DFT results

Crystal  Symmetry  System  Theory  Remark  Energy above its best site at the step [eV]
nickel (Ni)  Fm-3m  S atom adsorption on the (111) surface, unreconstructed vicinal (557), A-type steps, 12.0 Å terraces, one S per 7.3 Å of step, S in an fcc site at the step, bound to 1 edge and 2 terrace Ni atoms  DFT-PBEsol  not checked against measurements; on a coarse k-mesh; may be a saddle  0.57
copper (Cu)  Fm-3m  N atom adsorption on the (111) surface, unreconstructed vicinal (557), A-type steps, 12.4 Å terraces, one N per 7.6 Å of step, N in an fcc site at the step, bound to 1 edge and 2 terrace Cu atoms  DFT-PBEsol  not checked against measurements; on a coarse k-mesh; may be a saddle  0.52
molybdenum (Mo)  Im-3m  Cl atom adsorption on the (110) surface, unreconstructed, with the step along [1-11], on the vicinal (5 4 -1) surface with terraces 11.5 Å wide, one Cl per 8.1 Å of step, with Cl at the step, bonded to 2 Mo of the terrace and 1 Mo of the step's edge  DFT-PBEsol  not checked against measurements; on a coarse k-mesh; may be a saddle  0.42
metallic silver (Ag)  Fm-3m  S atom adsorption on the (111) surface, unreconstructed stepped (332) surface, 13.2 Å wide terraces, close-packed B steps with triangular microfacets, S adsorbed in hcp hollows at the step every 8.6 Å, each bound to 1 edge Ag and 2 terrace Ag  DFT-PBEsol  not checked against measurements; on a coarse k-mesh; may be a saddle  0.32
platinum (Pt)  Fm-3m  S atom adsorption on the (111) surface, fcc-site S* at the step with 2 Pt(terrace) and 1 Pt(step foot) as bonded neighbors, 1 S* per 8.3 Å of close-packed B step (triangular microfacet), unreconstructed vicinal (332), 12.8 Å terraces  DFT-PBEsol  not checked against measurements; on a coarse k-mesh; may be a saddle  0.50
elemental ruthenium (Ru)  P6_3/mmc  H atom adsorption on the (0001) surface, stepped (01-19), unreconstructed, step type: A (close-packed, square microfacet), step sequence: alternating A/B, avg. terrace width: 10.5 Å, H line density: 1 per 8.1 Å of step, H site: step, bonded neighbors: 2 Ru (step edge) + 2 Ru (step foot)  DFT-PBEsol  not checked against measurements; on a coarse k-mesh; may be a saddle  0.11